First-principles data

According to hybrid DFT (HSE06), LaRh2Si2 (I4/mmm) (on the lattice of URh2Si2) has a mean density of states in a window of roughly ±0.4 eV centred on E_F of 0.337 states/eV per atom.